SiC in P63/mmc | DFT-r2SCAN (remark: doubtful: it includes the strain energy of another functional's geometry) | energy relative to the P63mc structure: 863.3 meV/atom